Computed values

When Cu3TaS2Te2 (space group Cmm2) is calculated with PBEsol, the elastic Debye temperature θD is 236.4 K and the hole eff. mass (directional harmonic avg.) is 0.406 m₀.